r²SCAN run on HfGeO4 (space group I41/a) finished: theoretical band gap = 4.92 eV